Computed values

We ran r²SCAN+rVV10 on rhombohedral PbBi₂Po₄ (R3̄m) and found that its in-plane electron effective mass m*_ab is 0.071 m₀ and its electron m* (∥ c) is 0.12 m₀.